First-principles data

r2SCAN+rVV10 gives ZnInGaTe2Se2 (space group C2) a C44 of 31.0 GPa, a C55 of 14.6 GPa, a C66 of 28.2 GPa, a C15 of -0.1 GPa, a C25 of 0.1 GPa and a C35 of 1.0 GPa. DFT (r2SCAN) gives LaIrSbO6 (space group P312) a C11 of 253 GPa, a C12 of 141 GPa, a C13 of 105 GPa, a C33 of 164 GPa, a C44 of 57.8 GPa and a C15 of 18.7 GPa. DFT (r2SCAN) predicts that YRhZn (space group Pnma) has a C44 of 49.6 GPa, a C55 of 31.4 GPa and a C66 of 26.8 GPa. DFT (r2SCAN) gives Pd3Au3In (space group R-3m) (remark: elastically unstable) a C11 of 213 GPa, a C12 of 111 GPa, a C13 of 84.2 GPa, a C33 of 251 GPa, a C44 of 28.3 GPa and a C14 of 40.6 GPa. r2SCAN+rVV10 gives TlSmSe2 (space group R-3m) a C11 of 80.3 GPa, a C12 of 22.8 GPa, a C13 of 30.3 GPa, a C33 of 72.8 GPa, a C44 of 29.9 GPa and a C14 of 12.2 GPa. r2SCAN+U gives Sr6ScCr(BO3)6 (space group R-3) a C15 of 10.5 GPa. DFT (r2SCAN) predicts that antiperovskite Sm3AlC has a C11 of 152 GPa, a C12 of 34.0 GPa and a C44 of 53.3 GPa. r2SCAN+rVV10 gives GaIrS3 (space group P2_1/m) a C44 of 9.6 GPa, a C55 of 16.8 GPa, a C66 of 43.3 GPa, a C15 of -2.0 GPa, a C25 of -1.8 GPa and a C35 of 7.3 GPa.